Calculated properties

When interstitial O near the interface of Al2O3 on cation-terminated In0.5Ga0.5As(001) (0.7 Å into the In0.5Ga0.5As from interface 2, the lower cation-terminated (001) face of In0.5Ga0.5As against Al2O3, bonded to 1 As + 1 In at charge +2, bonded to 1 Al + 1 Ga + 1 In at charge -2) is calculated with TASK (remark: one site in one model; shallow levels aren't counted; includes a wider rearrangement of the stack; the defect moves or rebonds away from this site; a charge may be bound only by the small cell; its depth differs with its charge), the stable defect charge at E_F − E_V = 0, with E_V that of In₀.₅Ga₀.₅As is 0.00 e and the stable charge state at the CBM of In₀.₅Ga₀.₅As is -2 e.

When Cr_Cd in zinc-blende cadmium telluride (total magnetization (μB): 4 for q = 0, 5 for q = -1) is calculated with HSE06 (remark: such values missed their lab check), the E_rel (q = 0, from the q = -1 geometry) is 0.17 eV, the S (q = 0, from the q = -1 geometry) is 21, the 1D effective phonon energy ħΩ, charge 0, 0/-1 CCD is 7 meV, the E_rel (q = -1, from the q = 0 geometry) is 0.17 eV, the S (q = -1, from the q = 0 geometry) is 21 and the 1D effective phonon energy ħΩ, charge -1, 0/-1 CCD is 7 meV.

When a C atom (bonded to 3 H and Pt, and to Mo of the surface; one of 2 alike) of intact adsorbed Pt(MeCp)Me3 on Mo(110) (clean surface) (at a coverage of 0.89/nm²) is calculated with PBEsol ΔSCF on r2SCAN+rVV10 geometries (remark: its lab check passed, but had no case like this; partly dissociated, with a bond stretched by over 18%), the E_B(C 1s) (E_F = 0, calibrated to one experimental line) is 284.09 eV.

We ran BEEF-vdW on rescaled rev-vdW-DF2 geometries on interstitial H in the Ru(101̄0) subsurface (10.1 H/nm² adlayer (7 per cell), weakest-bound atom placed in its most stable position 2.15 to 4.3 Å beneath the surface, all others adsorbed) (remark: the same calculation in rev-vdW-DF2 missed its lab check on pure metals) and found that its relative energy vs. surface H is 0.74 eV.

We ran RPBE//rev-vdW-DF2 on the elementary step Al(CH₃)₃* → Al(CH₃)₂* + CH₃* on RhAl(110) (Al/Rh termination) precovered with 7.9 CH₃ per nm² (1.01 nm² surface supercell) (remark: an adsorbed state may be short-lived; the barrier may be too high, as the path starts above the reactants' lowest state; the reactant is unbound in this method, so this means little) and found that its intrinsic activation energy of the surface step, from the adsorbed reactant is 3.01 eV.

When the Oᵢ-Si_Al complex in alpha-aluminium oxide (charge 0, spin 1/2, about C1 symmetry, nucleus: Al with 6 O at 1.83 to 2.03 Å, 1.85 Å from the atom with the most spin) is calculated with r2SCAN on HSE06 geometries (remark: this charge is never the stable one; the isotropic part lacks core polarization), the isotropic component of the aluminum-27 hyperfine interaction is -13.4 MHz and the b(²⁷Al) = (A_∥ − A_iso)/2 is 0.71 MHz.

We ran optB88-vdW//rev-vdW-DF2 on the surface step AlH(CH₃)I* → AlHI* + CH₃* on aluminum/copper-terminated θ-CuAl₂(101) (remark: the same calculation in rev-vdW-DF2 missed its lab check) and found that its intrinsic activation energy of the surface step, from the adsorbed reactant is 0.66 eV and its E_TS relative to the gas-phase reactant is -0.96 eV.

We ran r2SCAN on Mg on Sc's site next to a vacancy of O in cubic Sc2O3 (Ia-3) (in its lowest form at each charge) (remark: not checked against measurements) and found that its lowest eigenvalue of the elastic dipole tensor in charge state -1, with the Fermi level at the VBM (positive for lattice expansion) is -1.6 eV, its second-largest principal value of the elastic dipole tensor P_ij at q = -1 with the Fermi level at the valence band edge (positive sign for expansion) is -0.6 eV and its most positive principal value of the elastic dipole tensor for charge state -1, Fermi level pinned at the VBM (positive for an expansive defect) is -0.1 eV.

When Zr_Hf in o-hafnium dioxide (Pca2₁, No. 29) (charge -1, spin 1/2, about C1 symmetry, nucleus: O with 3 Hf at 2.03 to 2.16 Å, 3.54 Å from the atom with the most spin) is calculated with HSE06 (remark: the electron may be partly the host's own), the p-orbital spin population in the atom's PAW sphere is 0.016 electrons.

We ran HSE06-D3(BJ)//r2SCAN+rVV10 on the reaction TiI2* + 2 F* → Ti vacancy + TiF2I2(g) at a top Ti atom (originally bonded to 4 O and 2 F) on anatase TiO₂(101) covered with 10.3 F per nm² (surface unit cell of 1.16 nm²) (remark: not checked against measurements; a state may be metastable) and found that its etch product desorption energy is 3.78 eV.

When the Si-N cleavage reaction in the SiN_x wet etch by aqueous HF (model cluster Si(NH₂)₃-NH₂) (associative pathway, 6 additional explicit waters, etchant concentration 1 mol/L) is calculated with PBE0-D3(BJ)/SMD//B3LYP-D4 (remark: this method missed its lab check; the change with temperature is unreliable; ωB97M-V's Si-N barriers are far below those from measured etch rates), the decadic logarithm of the Eyring–Polanyi rate per bond in s⁻¹ at 80 °C with etchant at 1 mol dm⁻³ is 8.5.

When the gas-phase abstraction Ta(CH3)3Cl2 + CH3 → Ta(CH2)(CH3)2Cl2 + CH4 is calculated with PBE0-D3(BJ)//ωB97X-D3(BJ) (remark: the same calculation in ωB97M-V missed its lab check on activation energies), the 298 K activation enthalpy for the doublet channel measured from the separated-reactant asymptote is 23.6 kJ/mol.

We ran r2SCAN on Ca_Pd in Pd₂Si (palladium silicide) (P6̄2m, No. 189) (most favorable crystallographically distinct site) (remark: not checked against measurements) and found that its solution energy of Ca relative to bulk Ca and bulk Pd is 0.03 eV.

We ran r2SCAN+rVV10 on the reaction Co(hfac)2* → Co vacancy + Co(hfac)2(g) at a top Co atom (originally bonded to 5 F) on CoF2(110) (1.25 nm² cell) (remark: not checked against measurements; another spin state is close in energy) and found that its etch product desorption energy is 3.32 eV.

We ran binary-encounter-Bethe (BEB) theory on G0W0 levels//ωB97X-D3(BJ) on gaseous WO2Br2 (name: dibromodioxotungsten) (remark: not checked against measurements) and found that its ⟨σ_ion v⟩ for Maxwellian electrons at kT_e = 2 eV is 2.4e-16 m³/s, its ⟨σ_ion v⟩ for Maxwellian electrons at kT_e = 3 eV is 2.4e-15 m³/s, its ⟨σ_ion v⟩ for Maxwellian electrons at kT_e = 5 eV is 1.8e-14 m³/s and its ⟨σ_ion v⟩ for Maxwellian electrons at kT_e = 10 eV is 9.9e-14 m³/s.

When an O atom (neighbours Ga at 1.93 Å (which has 4 O), Ga at 1.93 Å (4 O), Zn at 2.00 Å (4 O), Zn at 2.05 Å (2 O); 2.86 Å from the defect) at an O vacancy with one H 2.2 Å away (charge -1; as H on metal; the missing O was bonded to 2 In and 1 Zn; the metals nearest to the vacant site are Zn at 1.7 Å, In at 2.0 Å, In at 2.4 Å, Zn at 2.9 Å and Ga at 3.5 Å) in non-crystalline In–Ga–Zn oxide with [In]:[Ga]:[Zn] = 2:1:2 is calculated with LAK on r2SCAN geometries (remark: such values missed their lab check; a learned potential made the glass; metals trap two of the electrons, and in HSE06 such forms are almost never as stable as charge +1), the ¹⁷O QCC (C_Q) is 1.53 MHz and the asymmetry η_Q of the quadrupole coupling tensor is 0.76.

When one Cd atom on free-standing monolayer 1H-WSe2 with two neighbouring Se vacancies in the upper face is calculated with HSE06+rVV10 on r2SCAN+rVV10 geometries (remark: the same calculation in r2SCAN+rVV10 missed its lab check), the E_ads at the most favorable site, referenced to the isolated atom, positive for binding is 0.75 eV, the transition-state energy for penetration relative to the free atom is 3.64 eV, the most favorable site energy, adatom on the perfect sheet as reference is -0.51 eV and the energy at the top of the pass-through path measured from the adatom state on the pristine monolayer is 3.89 eV.

When an O atom (bonded to 4 In; 3.33 Å from the defect) at an O vacancy holding one H (charge +1; as H on metal; the missing O was bonded to 2 In and 1 Zn; nearest metals Zn at 1.9 Å, In at 2.2 Å, In at 2.6 Å, Zn at 2.7 Å and In at 3.3 Å) in indium zinc oxide (amorphous, 5 In per 1 Zn) is calculated with LAK on r2SCAN geometries (remark: such values missed their lab check; a learned potential made the glass; includes a lasting rearrangement of the glass), the ¹⁷O QCC (C_Q) is -3.54 MHz.

We ran HSE06 on r2SCAN geometries on an H atom (neighbours Zn at 1.59 Å (which has 2 O), Zn at 1.89 Å (4 O); nearest O at 2.38 and 2.69 Å) at an O vacancy holding two H (charge 0; as two H on metals; the missing O was bonded to 4 Zn; nearest metals Zn at 1.7 Å, Zn at 2.0 Å, Zn at 2.5 Å, Zn at 3.1 Å and Zn at 3.4 Å) in amorphous In-Zn oxide (In:Zn = 1:3) (remark: such values missed their lab check, which had only other elements; a learned potential made the glass; includes a lasting rearrangement of the glass) and found that its C_Q(²H) is 0.069 MHz and its asymmetry η_Q of the quadrupole coupling tensor is 0.22.

When the gas-phase ligand exchange Sn(CH3)4 + Si(CH3)3(N(CH3)2) → Sn(N(CH3)2)(CH3)3 + Si(CH3)4 is calculated with CCSD(T)//ωB97X-D3(BJ) (remark: not checked against measurements), the ΔH of reaction at 298 K is 35.2 kJ/mol.

We ran one-shot HSE06 on r2SCAN+rVV10 orbitals and geometries on a free-standing (-111) film of 6 cation layers cut from monoclinic (P21/c) ZrO2 (bare, doped with 1 Be for Zr and 1 O vacancy per 44 Å² cell, dopants in the outermost cation layer) (remark: not checked against measurements; the k-mesh can miss a band edge) and found that its ionization potential (IP) at the face nearest the dopants is 7.80 eV, its ionisation energy of the far face is 7.54 eV, its electron affinity χ on the dopant side is 2.76 eV, its χ (surface far from the dopants) is 2.50 eV and its theoretical energy gap (counting any surface states) is 5.0 eV.

We ran r2SCAN on an O atom (bonded to 3 In and 1 Zn; 3.97 Å from the defect) at an O vacancy holding one H (charge -1; as H on metal; the missing O was bonded to 3 In; nearest metals In at 1.7 Å, In at 1.9 Å, In at 2.2 Å, In at 3.3 Å and In at 3.7 Å) in amorphous In-Zn oxide (In:Zn = 2:1) (remark: such values missed their lab check; a learned potential made the glass; it may ionize in a larger cell; metals trap two of the electrons, and in HSE06 such forms are almost never as stable as charge +1; the sign means little, as η is near 1) and found that its ¹⁷O QCC (C_Q) is -3.47 MHz and its asymmetry η_Q of the quadrupole coupling tensor is 1.

When a surface Cu atom (bonded to 9 Cu, and to C of the adsorbate; 0.1 Å above the adsorbate-free surface's top heavy atom) beside intact adsorbed (1,3-cyclohexadiene)(methylcyclopentadienyl)iridium on Cu(111) (clean surface) (at a coverage of 0.67/nm²) is calculated with r2SCAN ΔSCF on r2SCAN+rVV10 geometries (remark: its lab check passed, but had no case like this; partly dissociated, with a bond stretched by over 18%), the E_B(Cu 2p3/2) (E_F = 0, calibrated to one experimental line) is 932.69 eV, the Cu 2p3/2 binding energy shift relative to the substrate peak is -0.12 eV, the initial-state component of the Cu 2p3/2 binding energy shift with respect to the substrate line is -0.23 eV and the Cu 2p3/2 core-level shift from the substrate line (final-state part only) is 0.11 eV.

When Sb_Ga in CuAu-I ordered GaInAs₂ (total magnetization (μB): 0 for q = +2, 1 for q = +1) is calculated with HSE06, the (2+/1+) double donor level above the valence band is 0.52 eV and the (2+/1+) double donor level below the conduction band is 0.11 eV.